{"compound": "FeGa2Te5 (iron gallium telluride)", "space_group": "Pmma, #51", "method": "r2SCAN+rVV10", "heat of formation [eV per atom]": -0.21}